Within rev-vdW-DF2, Ni(dmap) adsorbed on Ni/Si-terminated NiSi(111) (dmap: 1-dimethylamino-2-propoxide) is found to have a minimum adsorbate–surface Ni–Si distance of 2.27 Å, a shortest nickel-nickel bond from adsorbate to surface of 2.52 Å, a minimum adsorbate–surface O–Si distance of 1.68 Å, a longest C–C bond in the adsorbed species of 1.55 Å, a d(C–O) in the adsorbate of 1.44 Å and a d(Ni–N) in the adsorbate of 2.06 Å.